Simulation summary

Within DFT-r2SCAN, an O atom (bonded to 1 In and 3 Zn; 2.64 Å from the defect) at interstitial H (charge -1; as H on metal; nearest metals Ga at 1.6 Å, In at 2.2 Å, Zn at 3.2 Å, Zn at 3.3 Å and Zn at 3.3 Å) in amorphous oxide with a metal composition of In:Ga:Zn = 3:1:2 (remark: not checked against measurements; a learned potential made the glass; usually not the lowest form at this charge; without the cell's charged background, about 0.2 eV higher per unit of positive charge; with the core hole its sign may differ) is found to have an initial-state O 1s core-level binding energy shift relative to the O average in the defect-free film of 0.40 eV and an O 1s BE shift (initial state only, same atom, defective minus pristine) of 0.05 eV.
An O atom (bonded to 3 In; 3.18 Å from the defect) at interstitial H (charge -1; as H on metal; nearest metals Ga at 1.9 Å, In at 2.0 Å, Zn at 2.5 Å, In at 3.0 Å and In at 3.1 Å) in amorphous oxide with a metal composition of In:Ga:Zn = 2:1:1 was studied in DFT-r2SCAN (remark: not checked against measurements; a learned potential made the glass; usually not the lowest form at this charge; without the cell's charged background, about 0.2 eV higher per unit of positive charge; with the core hole its sign may differ), where its initial-state O 1s core-level binding energy shift relative to the O average in the defect-free film equals -0.60 eV and its O 1s BE shift (initial state only, same atom, defective minus pristine) equals -0.05 eV.
Within DFT-r2SCAN, an O atom (bonded to 3 Ga; 2.74 Å from the defect) at interstitial H (charge +1; as a hydroxyl; nearest metals Ga at 2.4 Å, Ga at 2.5 Å, Ga at 3.0 Å, Ga at 3.3 Å and Ga at 3.4 Å) in amorphous Ga2O3 (a-Ga2O3) (remark: not checked against measurements; a learned potential made the glass; without the cell's charged background, about 0.2 eV higher per unit of positive charge; with the core hole its sign may differ) is found to have an initial-state O 1s core-level binding energy shift relative to the O average in the defect-free film of 0.28 eV and an O 1s BE shift (initial state only, same atom, defective minus pristine) of 0.02 eV.
An O atom (bonded to 3 In and 1 Zn; 3.74 Å from the defect) at interstitial H (charge -1; as a hydroxyl; nearest metals Zn at 2.5 Å, In at 2.6 Å, In at 2.6 Å, In at 3.0 Å and In at 3.3 Å) in amorphous oxide with a metal composition of In:Ga:Zn = 10:1:1 was studied in DFT-r2SCAN (remark: not checked against measurements; a learned potential made the glass; it may ionize in a larger cell; metals trap two of the electrons, and in HSE06 such forms are almost never as stable as charge +1; without the cell's charged background, about 0.2 eV higher per unit of positive charge; with the core hole its sign may differ), where its initial-state O 1s core-level binding energy shift relative to the O average in the defect-free film equals -0.08 eV and its O 1s BE shift (initial state only, same atom, defective minus pristine) equals -0.45 eV.
An O atom (bonded to 1 In and 3 Zn; 3.42 Å from the defect) at interstitial H (charge -1; as H on metal; nearest metals In at 1.9 Å, In at 2.0 Å, Zn at 3.1 Å, Zn at 3.3 Å and Zn at 3.5 Å) in amorphous oxide with a metal composition of In:Ga:Zn = 2:1:2 was studied in DFT-r2SCAN (remark: not checked against measurements; a learned potential made the glass; usually not the lowest form at this charge; includes a lasting rearrangement of the glass; without the cell's charged background, about 0.2 eV higher per unit of positive charge; with the core hole its sign may differ), where its initial-state O 1s core-level binding energy shift relative to the O average in the defect-free film equals -0.06 eV and its O 1s BE shift (initial state only, same atom, defective minus pristine) equals 0.12 eV.
An O atom (bonded to 3 Ga; 2.92 Å from the defect) at interstitial H (charge +1; as a hydroxyl; nearest metals Ga at 2.5 Å, Ga at 2.5 Å, Ga at 2.7 Å, Ga at 2.7 Å and Ga at 2.8 Å) in amorphous oxide with a metal composition of In:Ga:Zn = 1:4:1 was studied in DFT-r2SCAN (remark: not checked against measurements; a learned potential made the glass; without the cell's charged background, about 0.2 eV higher per unit of positive charge; with the core hole its sign may differ), where its initial-state O 1s core-level binding energy shift relative to the O average in the defect-free film equals 0.26 eV and its O 1s BE shift (initial state only, same atom, defective minus pristine) equals 0.61 eV.
Within DFT-r2SCAN, an O atom (bonded to 3 In; 3.41 Å from the defect) at an O vacancy holding one H (charge +1; as H on metal; the missing O was bonded to 4 In; nearest metals In at 2.0 Å, In at 2.1 Å, In at 2.4 Å, In at 2.4 Å and In at 3.7 Å) in amorphous In2O3 (a-In2O3) (remark: not checked against measurements; a learned potential made the glass; without the cell's charged background, about 0.2 eV higher per unit of positive charge; with the core hole its sign may differ) is found to have an initial-state O 1s core-level binding energy shift relative to the O average in the defect-free film of -0.29 eV and an O 1s BE shift (initial state only, same atom, defective minus pristine) of 0.03 eV.
An O atom (bonded to 1 In, 1 Ga and 2 Zn; 3.90 Å from the defect) at interstitial H (charge -1; as H on metal; nearest metals Zn at 1.8 Å, In at 2.0 Å, In at 2.4 Å, Ga at 2.7 Å and Ga at 2.7 Å) in a-InGaZnO4 model prepared by cooling at 3 K/ps was studied in DFT-r2SCAN (remark: not checked against measurements; a learned potential made the glass; usually not the lowest form at this charge; without the cell's charged background, about 0.2 eV higher per unit of positive charge; with the core hole its sign may differ), where its initial-state O 1s core-level binding energy shift relative to the O average in the defect-free film equals 0.23 eV and its O 1s BE shift (initial state only, same atom, defective minus pristine) equals -0.15 eV.
An O atom (bonded to 1 Ga and 3 Zn; 3.96 Å from the defect) at interstitial H (charge -1; as a hydroxyl; nearest metals Zn at 2.4 Å, Ga at 2.4 Å, Zn at 2.4 Å, Zn at 2.7 Å and Zn at 2.7 Å) in amorphous Ga-Zn-O with Ga:Zn = 1:2 was studied in DFT-r2SCAN (remark: not checked against measurements; a learned potential made the glass; metals trap two of the electrons, and in HSE06 such forms are almost never as stable as charge +1; without the cell's charged background, about 0.2 eV higher per unit of positive charge; with the core hole its sign may differ), where its initial-state O 1s core-level binding energy shift relative to the O average in the defect-free film equals 0.04 eV and its O 1s BE shift (initial state only, same atom, defective minus pristine) equals -0.36 eV.
An O atom (of a hydroxyl; neighbours Ga at 1.84 Å (which has 4 O), Zn at 2.15 Å (4 O), In at 2.64 Å (5 O); H at 0.994 Å; 0.99 Å from the defect) at interstitial H (charge -1; as a hydroxyl; nearest metals Ga at 2.3 Å, Zn at 2.6 Å, Ga at 2.7 Å, Zn at 2.9 Å and Zn at 3.3 Å) in amorphous oxide with a metal composition of In:Ga:Zn = 1:3:2 was studied in DFT-r2SCAN (remark: not checked against measurements; a learned potential made the glass; metals trap two of the electrons, and in HSE06 such forms are almost never as stable as charge +1; without the cell's charged background, about 0.2 eV higher per unit of positive charge; with the core hole its sign may differ), where its initial-state O 1s core-level binding energy shift relative to the O average in the defect-free film equals -0.03 eV and its O 1s BE shift (initial state only, same atom, defective minus pristine) equals 0.04 eV.
An O atom (bonded to 3 In and 1 Zn; 3.00 Å from the defect) at an O vacancy (charge +2; the missing O was bonded to 3 In and 1 Ga; nearest metals Ga at 2.1 Å, In at 2.5 Å, In at 2.5 Å, In at 2.6 Å and Zn at 2.8 Å) in amorphous oxide with a metal composition of In:Ga:Zn = 4:1:1 was studied in DFT-r2SCAN (remark: not checked against measurements; a learned potential made the glass; without the cell's charged background, about 0.2 eV higher per unit of positive charge; with the core hole its sign may differ), where its initial-state O 1s core-level binding energy shift relative to the O average in the defect-free film equals 0.19 eV and its O 1s BE shift (initial state only, same atom, defective minus pristine) equals 0.24 eV.
An O atom (bonded to 2 In and 1 Ga; to 1 In and 2 Ga without the defect; 3.68 Å from the defect) at an O vacancy (charge +2; the missing O was bonded to 1 In and 2 Ga; nearest metals Ga at 2.3 Å, Ga at 2.4 Å, In at 2.4 Å, Ga at 3.1 Å and Ga at 3.1 Å) in amorphous In-Ga-O with In:Ga = 2:1 was studied in DFT-r2SCAN (remark: not checked against measurements; a learned potential made the glass; the structure isn't a minimum in HSE06; includes a lasting rearrangement of the glass; without the cell's charged background, about 0.2 eV higher per unit of positive charge; with the core hole its sign may differ), where its initial-state O 1s core-level binding energy shift relative to the O average in the defect-free film equals 0.26 eV and its O 1s BE shift (initial state only, same atom, defective minus pristine) equals -0.37 eV.